Simulation summary

When gaseous MnOBr⁺ (sextet, rearranged, cation of: bromooxomanganese) is calculated with ωB97X-D3(BJ), the Hirshfeld charge on the Mn atom is 0.98 e, the Hirshfeld charge on the O atom is -0.25 e, the Hirshfeld charge on the Br atom is 0.27 e, the Hirshfeld spin population on the Mn atom is 4.67, the Hirshfeld spin population on the O atom is 0.18 and the Hirshfeld spin population on the Br atom is 0.14.
When the gas-phase dissociation BMe(OH)2 → BMe(OH) + OH is calculated with B2GP-PLYP-D3(BJ)//ωB97X-D3(BJ) (remark: not checked against measurements), the bond dissociation energy at 0 K is 6.25 eV.